DFT results

r²SCAN+rVV10 predicts that the reaction O-H* + HfI4 → O-HfI3* + HI on a-MoO₃ surface (4.1 OH nm⁻²) representing the native oxide of molybdenum (surface cell area 1.46 nm²) (remark: this method missed its lab check on barriers; includes a rearrangement of the surface; one patch of a glass that a learned potential made) has an activation energy from the adsorbed state of 0.84 eV. RPBE//r²SCAN+rVV10 predicts that the reaction AlEt3 → AlEt2* + Et* (AlEt3 = triethylaluminium) on bare W(110) slab (surface cell area 1.13 nm²) (remark: r2SCAN+rVV10 missed its lab check on barriers; a lower path may exist; a lower, reacted state exists; the saddle may be that of another motion) has an activation energy from the adsorbed state of -0.08 eV. r²SCAN+rVV10 gives the reaction AsHC(CH3)3* → AsH* + H* + CH2C(CH3)2(g) (β-hydride elimination; the group's β H atom goes to a surface Si atom that is two bonds from its site) at the two atoms of one dimer (Si-AsHC(CH3)3 and Si-H) on Si(001)-(2×1) with no spectator adsorbates around the reaction site (2.36 nm² supercell) (remark: not checked against measurements; a bare dimer is flat rather than buckled in some state) an Ea of 1.40 eV and an energy barrier of the reverse surface reaction, from adsorbed products of 0.53 eV. RPBE//r²SCAN+rVV10 predicts that the reaction TiCl3* → TiCl2* + Cl* (further dissociation; following TiCl4 → TiCl3* + Cl*; the grafted Ti is bonded to three Ru of the surface) on unpassivated Ru(0001) surface (1.01 nm² supercell) (remark: not checked against measurements; a higher saddle may lie on the way; the saddle covers only a later part of the step) has a forward barrier from the beginning of the reaction path of 0.07 eV, a reverse barrier of 0.22 eV and an overall reaction barrier, maximum energy rise from any state to a subsequent state of 0.12 eV. rev-vdW-DF2//r²SCAN+rVV10 predicts that the etch step *TiF + *O + HF(g) + H2O(g) → *TiF-F + *O-H + H2O(g) (HF splitting its H-F bond over TiF and O, with H2O as the proton's relay) on fluorinated anatase TiO2(001), with 4.7 terminal F per nm² (1.28 nm² supercell) (remark: not checked against measurements; a barrierless path may exist; a higher saddle may lie on the way; the saddle covers only a later part of the step) has a barrier height measured from the initial state of the reaction path of 0.04 eV, an ETS − E_separated reactants of -1.16 eV and an overall energy barrier, desorption included (largest energy rise from any state to any later state) of 0.68 eV. r²SCAN+rVV10 gives the ligand transfer O* + CCl4 → O-CCl3* + Cl*, which hands Cl to a top Zn atom (originally bonded to 3 O) on pristine wurtzite ZnO(101̄0) (1.34 nm² supercell) (remark: not checked against measurements) an activation barrier relative to the adsorbed state of 0.80 eV, an ETS − E_separated reactants of -0.02 eV and an overall activation energy, taken as the largest climb from any state to a later one of 0.80 eV. ωB97M-V//r²SCAN+rVV10 predicts that the etch step (*NH)2(*O)SiF + H2O(g) → (*NH)(*O)SiF(OH) + *NH2 (H2O breaking the Si-N back bond; NH in place of two of the site's O neighbours) on hydroxylated α-cristobalite SiO₂(101) surface with a single-silanol density of 4.9 OH/nm² (1.63 nm² supercell) (remark: r2SCAN+rVV10 missed its lab check on barriers) has an activation barrier relative to the adsorbed state of 1.50 eV, an ETS − E_separated reactants of 0.90 eV and a reverse activation energy from an intermediate of 1.01 eV. RPBE//r²SCAN+rVV10 predicts that the reaction Hf(NMe2)4 → Hf(NMe2)3* + NMe2* (dissociative adsorption) on unpassivated Rh(111) surface (0.99 nm² supercell) (remark: r2SCAN+rVV10 missed its lab check on barriers; a higher saddle may lie on the way; crowded by its periodic images; its electronic state is in doubt; r2SCAN+rVV10's magnetism here may be an artefact) has an activation barrier relative to the adsorbed state of 0.79 eV, an ETS − E(separated reactants) of 1.12 eV, a reverse barrier of 0.09 eV and an overall reaction barrier, maximum energy rise from any state to a subsequent state of 1.12 eV. r²SCAN+rVV10 predicts that the etch step *NbO + *F → NbOF(g) (the Nb is an adatom, and takes F from the terrace) on Nb(110) with 3.3 F per nm² on its terrace (1.23 nm² cell) (remark: not checked against measurements) has an Ea of 0.57 eV and a transition-state energy relative to the adsorbed products of 0.32 eV. r²SCAN+rVV10 predicts that the reaction RuO4 → RuO3(H)* + O(H)* (in which its Ru-O bond parts, with what it took from the surface in brackets) on (0001)-oriented 4H-SiC whose topmost Si atoms each carry one chemisorbed H (surface cell area 0.98 nm²) (remark: this method missed its lab check on barriers; on the hexagonally stacked one of this polytype's two terraces) has an activation energy from the adsorbed state of 0.50 eV, an energy of the transition state with respect to the separated reactants of 0.22 eV and a largest barrier from a minimum on the path itself of 1.80 eV. optB88-vdW//r²SCAN+rVV10 predicts that the reaction SiMe3Cl → C3H8ClSi* + H* (by C-H scission, with the H going to the surface's N; SiMe3Cl = chlorotrimethylsilane) on clean TiN(100) (surface cell area 1.16 nm²) (remark: r2SCAN+rVV10 missed its lab check on barriers; its electronic state is in doubt) has an activation energy from the adsorbed state of 1.15 eV and an energy of the transition state with respect to the separated reactants of 0.44 eV. HSE06-D3(BJ)//r²SCAN+rVV10 gives the reaction NH2* + EtOH → OEt* + NH3 (EtOH = ethanol) on AlN(0001) with 75% of the surface Al atoms bearing NH₂ and 25% bearing NH₃ (surface cell area 1.00 nm²) (remark: r2SCAN+rVV10 missed its lab check on barriers; an unconfirmed saddle; the polar slab has an unscreened field) an activation energy from the adsorbed state of 2.79 eV and an energy of the transition state with respect to the separated reactants of 2.34 eV. RPBE//r²SCAN+rVV10 predicts that the etch step *AgCl + *Cl → AgCl2(g) (the Ag is an adatom, and takes Cl from the terrace) on Ag(111) with 0.9 Cl/nm² on the terrace (1.15 nm² supercell) (remark: not checked against measurements; the saddle may be that of another motion) has an Ea of 0.05 eV and a transition-state energy relative to the adsorbed products of 0.02 eV. r²SCAN+rVV10 predicts that the reaction Ge2H6 → GeH2(GeH3)* + H* on bare Ge(100) in the p(2×2) buckled-dimer reconstruction (surface cell area 1.28 nm²) (remark: this method missed its lab check on barriers; a lower path may exist) has an activation energy from the adsorbed state of 0.45 eV and an energy of the transition state with respect to the separated reactants of -0.16 eV. r²SCAN+rVV10 predicts that the reaction SiCl4(g) → SiCl3* + Cl* (dissociative adsorption; SiCl3 goes to the Ge atom and Cl to the Si atom) at neighbouring atoms of two dimers in one row (bare Si and bare Ge) on H-terminated Si(001)-(2×1) except at the reaction site (2.36 nm² supercell) (remark: this method missed its lab check on barriers) has an activation barrier relative to the adsorbed state of 0.38 eV, an ETS − E(separated reactants) of 0.04 eV, a reverse barrier of 2.49 eV and an overall reaction barrier, maximum energy rise from any state to a subsequent state of 0.38 eV. RPBE//r²SCAN+rVV10 predicts that the reaction Si (adatom) + In (top layer) → Si (top layer) + In (adatom) (an adatom's exchange into the top layer) on clean InN(10-10) (1.61 nm² cell) (remark: not checked against measurements; a carrier lies partly on the slab's underside; its electronic state is in doubt) has a forward barrier from an intermediate state of 0.89 eV and a reverse barrier of 3.31 eV. rev-vdW-DF2 on r²SCAN+rVV10 geometries predicts that the reaction Ta-O + H2O → Ta-OH + H-O of one molecule with one Ta-O bond in a-Ta₂O₅ (for the bond with the lowest-energy transition state found) (remark: barely checked against measurements; a learned potential made the glass; probably about 0.2 eV too low, to judge by coupled cluster on molecules; the search is unsure in glasses with a metal; the attacked bond doesn't fully break; includes the molecule's move from another atom, where it may react more easily) has an activation energy Ea from the lowest-energy pre-reaction state at the bond of 0.32 eV. r²SCAN+rVV10 gives the reaction O-H* + InEt3 → O-InEt2* + C2H6 (first ligand exchange) on hydroxylated rutile SnO₂(110) at terminal and bridging OH coverages of 4.7 and 4.7 per nm² (1.29 nm² supercell) (remark: this method missed its lab check on barriers; a lower path may exist; other bonds change too; sensitive to the slab's thickness) an activation barrier relative to the adsorbed state of 0.18 eV, an ETS − E(separated reactants) of -0.81 eV, an energy barrier of the reverse surface reaction, from adsorbed products of 1.69 eV and an overall activation energy, largest rise from any state to a later one, with desorption included of 0.28 eV. rev-vdW-DF2//r²SCAN+rVV10 predicts that the reaction O-H* + Mo(NtBu)2(NMe2)2 → O-Mo(NtBu)2(NMe2)* + HNMe2 (Mo(NtBu)2(NMe2)2 = bis(tert-butylimido)bis(dimethylamido)molybdenum) at a full inhibitor layer of bis(dimethylamino)dimethylsilane (bound by SiMe2(NMe2)2 + H* → SiC4H12N* + C2H7N; 1.8 per nm²) on amorphous Al2O3 with 7.2 OH per nm² (1.11 nm² cell) (remark: not checked against measurements; an unconfirmed saddle; crowded by its periodic images; one patch of a glass that a learned potential made; the slab has a lower form) has an activation energy from the adsorbed state of 1.37 eV. RPBE//r²SCAN+rVV10 gives the reaction Ru(tmm)(CO)3 → C7H5O3Ru* + H* (by C-H scission; Ru(tmm)(CO)3 = tricarbonyl(trimethylenemethane)ruthenium) on bare Mo(110) slab (surface cell area 1.12 nm²) (remark: r2SCAN+rVV10 missed its lab check on barriers; the adsorbed molecule has a nearly broken bond) an activation energy from the adsorbed state of 0.56 eV. RPBE//r²SCAN+rVV10 gives the reaction O-H* + SiH2(NEt2)2 → O-SiH2(NEt2)* + HNEt2 (first ligand exchange) on hydroxylated monoclinic HfO2(-111), with 2.3 terminal OH and 2.3 bridging OH per nm² (1.31 nm² cell) (remark: r2SCAN+rVV10 missed its lab check on barriers; a barrierless path may exist; a higher saddle may lie on the way; a lower path may exist; the reference surface relaxed to a lower form) an activation barrier relative to the adsorbed state of 0.55 eV, an ETS − E(separated reactants) of 1.25 eV and an overall activation energy, largest rise from any state to a later one, with desorption included of 1.25 eV. rev-vdW-DF2//r²SCAN+rVV10 predicts that the reaction SiH4(g) → SiH3* + H* (dissociative adsorption; SiH3 goes to the Si atom and H to the Ga atom) at the two atoms of one dimer (bare Si and bare Ga) on clean (001) surface of silicon with 2×1 periodicity (2.36 nm² supercell) (remark: r2SCAN+rVV10 missed its lab check on barriers; a lower path may exist) has an activation barrier relative to the adsorbed state of 0.73 eV, an ETS − E(separated reactants) of 0.34 eV, a reverse barrier of 1.51 eV and an overall reaction barrier, maximum energy rise from any state to a subsequent state of 0.73 eV. r²SCAN+rVV10 gives the reaction AsH3(g) + H* → AsH2* + H2(g) (exchange with a surface group; the molecule's H atom bonds to the surface group's H atom, and the rest of the molecule stays on the surface) at a surface P atom on H-capped In₀.₅Ga₀.₅P(001)-2×2 (1.28 nm² periodic cell with one H atom on every dimer) (remark: not checked against measurements; one random arrangement of the alloy) an activation barrier relative to the adsorbed state of 1.37 eV, an ETS − E(separated reactants) of 1.04 eV, an energy barrier of the reverse surface reaction, from adsorbed products of 0.67 eV and an overall activation energy, largest rise from any state to a later one, with desorption included of 1.37 eV. RPBE//r²SCAN+rVV10 gives the ligand transfer F* + SiHCl(CH3)2 → Cl* + SiHF(CH3)2, which hands Cl to a top Hf atom (originally bonded to 6 F) on HfF4(100) (1.52 nm² cell) (remark: r2SCAN+rVV10 missed its lab check on barriers) an activation barrier relative to the adsorbed state of 0.76 eV, an ETS − E_separated reactants of 1.00 eV, a transition-state energy relative to the adsorbed products of 0.68 eV and an overall energy barrier, desorption included (largest energy rise from any state to any later state) of 1.00 eV.